1. Si(111) with a full layer of H, one on each top Si atom, etch step Cl2(g) → Cl (on a further Si) + Cl (on its neighbour Si), with the surface's Si-Si and Si-Si parted, and Si-H formed (the first reaction of Cl2 near the Si-Si back bond of (*Si)3SiH), in-plane supercell area: 1.15 nm2: RPBE//r²SCAN+rVV10 (remark: not checked against measurements) adsorption energy before reaction (negative if bound) 0.15 eV, reaction energy (from the separated reactants to the product) -0.40 eV
2. OH-terminated α-cristobalite SiO₂(101) with 4.9 OH nm⁻² as single silanols, reaction Ge-O-H* + SiH(NMe2)3 → Ge-O-SiH(NMe2)2* + HNMe2 (next cycle's ligand exchange; following O-H* + GeCl4 → O-GeCl3* + HCl and then O-GeCl3* + H2O → O-GeCl2(OH)* + HCl and then O-GeCl2(OH)* + H2O → O-GeCl(OH)2* + HCl and then O-GeCl(OH)2* + H2O → O-Ge(OH)3* + HCl; the grafted Ge is bonded to one O of the surface), computational cell spanning 1.63 nm^2: RPBE//r²SCAN+rVV10 (remark: not checked against measurements) adsorption energy before reaction (negative if bound) 0.26 eV, reaction energy (from the separated reactants to the separated products) -0.51 eV, reaction energy (from the separated reactants to the separated products, at the best site found) -0.49 eV, reaction energy (from the separated reactants to the adsorbed products, before desorption) -0.24 eV, desorption energy of the gaseous product -0.28 eV